{"formula": "bare ruthenium(0001)", "case": "tricarbonyl(cycloheptatriene)molybdenum adsorbed, 1.01 nm² surface unit cell, gas-phase pressure of 10 Pa", "xc": "transition-state theory on rev-vdW-DF2//r²SCAN+rVV10", "remark": "this method missed its lab check on desorption; the adsorbed molecule has a nearly broken bond", "log₁₀ of the equilibrium fractional surface coverage of the undissociated molecule at 250 °C, reactions excluded": 0.0}
{"formula": "methylated a-SiO2 representing SiOCH, with surface densities of 2.8 nm⁻² for Si-CH3 and 1.4 nm⁻² for OH", "case": "GeCl4 adsorbed, 1.45 nm² surface unit cell, gas-phase pressure of 10 Pa", "xc": "transition-state theory on rev-vdW-DF2//r²SCAN+rVV10", "remark": "not checked against measurements; one patch of a glass that a learned potential made; the slab may have a lower form", "log₁₀ of the equilibrium fractional surface coverage of the undissociated molecule at 250 °C, reactions excluded": -8.6}
{"formula": "bare Cu(111)", "case": "NH3 adsorbed on a full inhibitor layer of acetylacetone (enol) (bound by Hacac → C5H7O2* + ½ H2; 2.7 per nm²), 1.48 nm² cell, gas at 10 Pa", "xc": "transition-state theory on r²SCAN+rVV10", "remark": "this method missed its lab check on layers' densities and losses; includes a rearrangement of the surface", "log₁₀ of the equilibrium fractional surface coverage of the undissociated molecule at 250 °C, reactions excluded": -6.6}
{"formula": "a-Si3N4 (F: 4.3 nm⁻², NH: 4.3 nm⁻²)", "case": "(dimethylamino)trimethylsilane adsorbed, 1.16 nm² surface unit cell, gas-phase pressure of 10 Pa", "xc": "transition-state theory on optB88-vdW//r²SCAN+rVV10", "remark": "not checked against measurements; one patch of a glass that a learned potential made; the slab has a lower form", "log₁₀ of the equilibrium fractional surface coverage of the undissociated molecule at 250 °C, reactions excluded": -6.0}